Computed values

ZB gallium arsenide, nearest-neighbor V$_\text{As}$–O$_\text{As}$ pair, total spin moment of 0 μB in the 0 charge state and 1 μB in the -1 charge state; HSE (remark: one charge is never the lowest (negative U); the same atoms are lower as another defect; such barriers missed their lab check, and real ones can be far lower); E$_b$,n (classical, CC diagram, q = 0 before capture): 0.03 eV; electron capture barrier from Marcus theory (initial charge state 0): 0.03 eV; nonradiative hole capture barrier in the Marcus approximation, charge state -1 before capture: 0.51 eV
monoclinic zirconia [P2$_1$/c, no. 14], As$_\text{O}$, at the O site with 3 Zr neighbors (average distance 2.09 Å), spin moment 1 μB in the +6 charge state and 0 μB in the +5 charge state, with the +5 charge state in a metastable structure; HISS (remark: it has rearranged away from the named sites; one charge is never the lowest (negative U); an unsure charge correction; the host also self-traps holes; such barriers missed their lab check, and real ones can be far lower); E$_b$,p (classical, CC diagram, q = +5 before capture): 0.00 eV; nonradiative hole capture barrier in the Marcus approximation, charge state +5 before capture: 0.00 eV
m-hafnium oxide, nearest-neighbor V$_\text{O}$–W$_\text{Hf}$ pair, 3-coordinate O site, mean O–Hf bond length 2.08 Å, spin-only moments 1 μB (charge +3) and 2 μB (charge +2); HSE (remark: the spin is unsure; the pair isn't bound at some charges; the host also self-traps holes; such barriers missed their lab check, and real ones can be far lower); E$_b$,p (classical, CC diagram, q = +2 before capture): 0.86 eV; nonradiative hole capture barrier in the Marcus approximation, charge state +2 before capture: 0.81 eV
diamond cubic Si [Fd-3m], Pt on Si's site next to interstitial O, net spin 1 μB at charge +1 and 0 μB at charge 0; HSE (remark: from an extrapolated curve; such barriers missed their lab check, and real ones can be far lower); E$_b$,n (classical, CC diagram, q = +1 before capture): 1.29 eV
beta-silicon nitride, nearest-neighbor Si$_\text{N}$–Al$_\text{Si}$ pair, at the N site with 3 Si neighbors (average distance 1.74 Å), spin moment 0 μB in the 0 charge state and 1 μB in the -1 charge state, with the 0 charge state in a metastable structure; HISS (remark: a lower electronic state was found; one charge is never the lowest (negative U); the pair isn't bound at some charges; one vibration describes it poorly; such barriers missed their lab check, and real ones can be far lower); E$_b$,n (classical, CC diagram, q = 0 before capture): 1.24 eV; electron capture barrier from Marcus theory (initial charge state 0): 0.59 eV
alpha-quartz silica [P3$_2$21, no. 154], nearest-neighbor P$_\text{Si}$–P$_\text{Si}$ pair, total spin moment of 1 μB in the +1 charge state and 0 μB in the 0 charge state; HSE (remark: one charge is never the lowest (negative U); one vibration describes it poorly; from an extrapolated curve; such barriers missed their lab check, and real ones can be far lower); E$_b$,n (classical, CC diagram, q = +1 before capture): 0.41 eV
wurtzite AlN [P63mc], O on N's site, net spin 0 μB at charge +1 and 1 μB at charge 0; r²SCAN (remark: one charge is never the lowest (negative U); from an extrapolated curve; such barriers missed their lab check, and real ones can be far lower); E$_b$,n (classical, CC diagram, q = +1 before capture): 0.22 eV; electron capture barrier from Marcus theory (initial charge state +1): 0.25 eV; nonradiative hole capture barrier in the Marcus approximation, charge state 0 before capture: 2.00 eV
4H-SiC [P63mc], B on C's site next to a vacancy of Si, on the hexagonal site of Si and the quasi-cubic site of C, net spin 1 μB at charge 0 and 2 μB at charge -1, in a metastable form at charge 0; HISS (remark: the same atoms are lower as another defect; may be a broken-symmetry spin state; from an extrapolated curve; such barriers missed their lab check, and real ones can be far lower); E$_b$,p (classical, CC diagram, q = -1 before capture): 1.41 eV
tetragonal strontium titanate, Ir$_\text{Ti}$, total spin moment of 1 μB in the 0 charge state and 0 μB in the -1 charge state; DD-r2SCAN (remark: the carrier changes its orbital on the way; depends on the cell's size; may include a distortion of the host itself; from an extrapolated curve; such barriers missed their lab check, and real ones can be far lower); E$_b$,p (classical, CC diagram, q = -1 before capture): 0.55 eV
diamond-cubic Ge [Fd-3m], Al on Ge's site next to S on Ge's site, net spin 0 μB at charge +1 and 1 μB at charge 0; HISS (remark: from an extrapolated curve; such barriers missed their lab check, and real ones can be far lower); E$_b$,n (classical, CC diagram, q = +1 before capture): 0.38 eV
tetragonal rutile tin dioxide, tin-site rhenium, N↑ − N↓ equivalent to 1 μB at q = +2 and 2 μB at q = +1; HISS (remark: such barriers missed their lab check, and real ones can be far lower); E$_b$,n (classical, CC diagram, q = +2 before capture): 0.31 eV; electron capture barrier from Marcus theory (initial charge state +2): 0.26 eV; E$_b$,p (classical, CC diagram, q = +1 before capture): 0.33 eV; nonradiative hole capture barrier in the Marcus approximation, charge state +1 before capture: 0.33 eV
bixbyite indium oxide, nearest-neighbor V$_\text{In}$–N$_\text{O}$ pair, 6-coordinate In site, mean In–O bond length 2.19 Å, spin-only moments 0 μB (charge +2) and 1 μB (charge +1); HISS (remark: it has rearranged away from the named sites; one charge is never the lowest (negative U); the host also self-traps holes; such barriers missed their lab check, and real ones can be far lower); E$_b$,p (classical, CC diagram, q = +1 before capture): 0.24 eV